{"compound": "ZrRh2", "system": "(100) thin film, around 11 Å in thickness", "method": "PBEsol", "D(E) averaged from about 0.2 eV below to about 0.2 eV above EF [states/eV per atom]": 0.846}
{"compound": "(0001) MoPt3Ni3 surface", "space_group": "P6_3/m, hexagonal", "system": "10.7 Å thick film", "method": "HSE06", "D(E) averaged from about 0.2 eV below to about 0.2 eV above EF [states/eV per atom]": 0.589}